According to DD-PBE0 on HSE06 geometries, the C interstitial (C_i) in gallium monoarsenide (charge +1, spin 1/2, about C2v symmetry, nucleus: As with 1 C at 1.92 Å and 3 Ga at 2.46 to 2.61 Å, 1.92 Å from the atom with the most spin, mean of 2 alike) (remark: the isotropic part lacks core polarization) has an isotropic part of the ⁷⁵As hyperfine interaction of -25.8 MHz and a ⁷⁵As dipolar hyperfine coupling A_dip (A∥ = A_iso + 2A_dip) of -7.44 MHz.